Calculated properties

| Crystal | System | Method | Remark | NQCC C_Q for ¹⁷O [MHz] |
|---|---|---|---|---|
| InGaZnO₄ quenched into the amorphous state at 3 K ps⁻¹ | O atom (bonded to 2 In and 1 Ga at 1.82 to 2.20 Å), sample 7, generated by quenching, no defect introduced | r2SCAN with semicore states | such values missed their lab check; a learned potential made the glass | 5.37 |